YPt4Zn2Al [R-3m] | r2SCAN | modulus of rigidity 36.6 GPa | Young's modulus of elasticity 101 GPa | Poisson coefficient 0.38 | ρ_calc 12.9 g/cm³ | incompressibility K 124 GPa | universal elastic anisotropy index 1.6
O1 Ti3 [Cmmm] | r2SCAN | modulus of rigidity 102 GPa | Young's modulus of elasticity 251 GPa | Poisson coefficient 0.23 | ρ_calc 4.96 g/cm³ | incompressibility K 155 GPa | universal elastic anisotropy index 0.28
Ba1 In9 Sr2 [R-3m] | r2SCAN | modulus of rigidity 7.3 GPa | Young's modulus of elasticity 20.6 GPa | Poisson coefficient 0.41 | ρ_calc 6.35 g/cm³ | incompressibility K 38.9 GPa | universal elastic anisotropy index 8.0
Ba2 Ir1 Rh1 Sn4 [Amm2] | r2SCAN | modulus of rigidity 27.9 GPa | Young's modulus of elasticity 72.7 GPa | Poisson coefficient 0.31 | ρ_calc 8.08 g/cm³ | incompressibility K 59.2 GPa | universal elastic anisotropy index 1.1
Ca7 Sr1 [Fm-3m] | r2SCAN | modulus of rigidity 7.9 GPa | Young's modulus of elasticity 20.5 GPa | Poisson coefficient 0.30 | ρ_calc 1.71 g/cm³ | incompressibility K 16.8 GPa | universal elastic anisotropy index 3.5
Mn1 Pd4 Zn3 [Pmmm] | r2SCAN | modulus of rigidity 57.9 GPa | Young's modulus of elasticity 155 GPa | Poisson coefficient 0.33 | ρ_calc 9.90 g/cm³ | incompressibility K 155 GPa | universal elastic anisotropy index 1.1
Ti6WCo5 [Immm] | r2SCAN | modulus of rigidity 87.5 GPa | Young's modulus of elasticity 222 GPa | Poisson coefficient 0.27 | ρ_calc 7.70 g/cm³ | incompressibility K 162 GPa | universal elastic anisotropy index 0.02
Al7 Mn5 Sc1 [Imm2] | r2SCAN | modulus of rigidity 71.6 GPa | Young's modulus of elasticity 169 GPa | Poisson coefficient 0.18 | ρ_calc 4.30 g/cm³ | incompressibility K 88.5 GPa | universal elastic anisotropy index 0.21
Co1 Rh1 Si2 Y1 [I-4m2] | r2SCAN | modulus of rigidity 99.2 GPa | Young's modulus of elasticity 247 GPa | Poisson coefficient 0.24 | ρ_calc 6.62 g/cm³ | incompressibility K 160 GPa | universal elastic anisotropy index 0.19
MgRh5Al6 [Immm] | r2SCAN | modulus of rigidity 84.2 GPa | Young's modulus of elasticity 218 GPa | Poisson coefficient 0.29 | ρ_calc 7.06 g/cm³ | incompressibility K 177 GPa | universal elastic anisotropy index 0.86
Ge1 K2 O6 U1 [P4_2/m] | r2SCAN | modulus of rigidity 29.7 GPa | Young's modulus of elasticity 77.2 GPa | Poisson coefficient 0.30 | ρ_calc 4.96 g/cm³ | incompressibility K 63.1 GPa | universal elastic anisotropy index 0.38
Al1 Ga1 Sr4 [P4/mmm] | r2SCAN | modulus of rigidity 14.9 GPa | Young's modulus of elasticity 36.0 GPa | Poisson coefficient 0.21 | ρ_calc 3.23 g/cm³ | incompressibility K 20.4 GPa | universal elastic anisotropy index 0.20
Al1 Pt4 Zn3 [I4/mmm] | r2SCAN | modulus of rigidity 80.7 GPa | Young's modulus of elasticity 213 GPa | Poisson coefficient 0.32 | ρ_calc 14.7 g/cm³ | incompressibility K 200 GPa | universal elastic anisotropy index 0.37
Ba1 Rh1 Sb1 [P2_13] | r²SCAN+rVV10 | modulus of rigidity 19.3 GPa | Young's modulus of elasticity 52.6 GPa | Poisson coefficient 0.36 | ρ_calc 6.98 g/cm³ | incompressibility K 64.6 GPa | universal elastic anisotropy index 0.10
HfZr2Ni2Pd2As4 [Pm] | r2SCAN | modulus of rigidity 62.3 GPa | Young's modulus of elasticity 163 GPa | Poisson coefficient 0.30 | ρ_calc 8.75 g/cm³ | incompressibility K 138 GPa | universal elastic anisotropy index 0.12
Lu1 Na5 O16 W4 [I4_1/a] | r2SCAN | modulus of rigidity 23.3 GPa | Young's modulus of elasticity 61.7 GPa | Poisson coefficient 0.32 | ρ_calc 5.87 g/cm³ | incompressibility K 57.4 GPa | universal elastic anisotropy index 0.22
Ba2 Ca1 O6 Pt1 [Fm-3m] | r2SCAN | modulus of rigidity 63.9 GPa | Young's modulus of elasticity 163 GPa | Poisson coefficient 0.27 | ρ_calc 6.86 g/cm³ | incompressibility K 121 GPa | universal elastic anisotropy index 0.42
Ni1 Ru1 Zn1 Zr1 [Pmmm] | r2SCAN | modulus of rigidity 73.2 GPa | Young's modulus of elasticity 193 GPa | Poisson coefficient 0.32 | ρ_calc 9.07 g/cm³ | incompressibility K 176 GPa | universal elastic anisotropy index 0.61
Ag1 Ga2 La1 Ni1 [P4/nmm] | r2SCAN | modulus of rigidity 30.4 GPa | Young's modulus of elasticity 82.2 GPa | Poisson coefficient 0.35 | ρ_calc 7.73 g/cm³ | incompressibility K 93.6 GPa | universal elastic anisotropy index 0.93
S24 Ti13 [P-1] | r2SCAN | modulus of rigidity 35.6 GPa | Young's modulus of elasticity 85.1 GPa | Poisson coefficient 0.19 | ρ_calc 3.24 g/cm³ | incompressibility K 40.2 GPa | universal elastic anisotropy index 1.7
Ag2 Al1 Y3 [P4/mmm] | r2SCAN | modulus of rigidity 33.8 GPa | Young's modulus of elasticity 87.3 GPa | Poisson coefficient 0.29 | ρ_calc 5.94 g/cm³ | incompressibility K 70.2 GPa | universal elastic anisotropy index 0.42
Sm2MgGe2 [P4/mbm] | r2SCAN | modulus of rigidity 56.9 GPa | Young's modulus of elasticity 136 GPa | Poisson coefficient 0.20 | ρ_calc 6.63 g/cm³ | incompressibility K 74.4 GPa | universal elastic anisotropy index 0.54
Ni3IrGe2 [Pmc21] | r2SCAN | modulus of rigidity 58.8 GPa | Young's modulus of elasticity 161 GPa | Poisson coefficient 0.37 | ρ_calc 11.5 g/cm³ | incompressibility K 208 GPa | universal elastic anisotropy index 0.37
Al5 Mn24 [I-43m] | r2SCAN | modulus of rigidity 61.1 GPa | Young's modulus of elasticity 144 GPa | Poisson coefficient 0.18 | ρ_calc 6.15 g/cm³ | incompressibility K 74.4 GPa | universal elastic anisotropy index 0.26
SrBr2·H2O [Pnma] | r2SCAN | modulus of rigidity 13.6 GPa | Young's modulus of elasticity 35.4 GPa | Poisson coefficient 0.30 | ρ_calc 3.87 g/cm³ | incompressibility K 28.8 GPa | universal elastic anisotropy index 0.13
Ag1 Se4 Sr2 Y1 [P2/m] | r²SCAN+rVV10 | modulus of rigidity 27.2 GPa | Young's modulus of elasticity 70.2 GPa | Poisson coefficient 0.29 | ρ_calc 5.31 g/cm³ | incompressibility K 56.1 GPa | universal elastic anisotropy index 0.42
Ge2 Ir1 La1 Y1 [C2/m] | r2SCAN | modulus of rigidity 42.0 GPa | Young's modulus of elasticity 109 GPa | Poisson coefficient 0.30 | ρ_calc 8.14 g/cm³ | incompressibility K 86.9 GPa | universal elastic anisotropy index 0.41
Ge4 Ni2 Zr3 [C2/m] | r2SCAN | modulus of rigidity 59.7 GPa | Young's modulus of elasticity 157 GPa | Poisson coefficient 0.32 | ρ_calc 7.65 g/cm³ | incompressibility K 142 GPa | universal elastic anisotropy index 1.1
Co1 La2 Ni1 O6 [R-3] | r²SCAN+U | modulus of rigidity 76.2 GPa | Young's modulus of elasticity 200 GPa | Poisson coefficient 0.31 | ρ_calc 7.12 g/cm³ | incompressibility K 176 GPa | universal elastic anisotropy index 0.12
Cr1 Fe1 V2 [P4/mmm] | r2SCAN | modulus of rigidity 96.6 GPa | Young's modulus of elasticity 229 GPa | Poisson coefficient 0.19 | ρ_calc 6.86 g/cm³ | incompressibility K 122 GPa | universal elastic anisotropy index 0.21
Al3 Nb12 Pd1 [Pmmm] | r2SCAN | modulus of rigidity 64.7 GPa | Young's modulus of elasticity 173 GPa | Poisson coefficient 0.33 | ρ_calc 7.78 g/cm³ | incompressibility K 174 GPa | universal elastic anisotropy index 0.41
Sc4AuZn3 [P4/mmm] | r2SCAN | modulus of rigidity 51.6 GPa | Young's modulus of elasticity 130 GPa | Poisson coefficient 0.26 | ρ_calc 6.38 g/cm³ | incompressibility K 90.3 GPa | universal elastic anisotropy index 0.90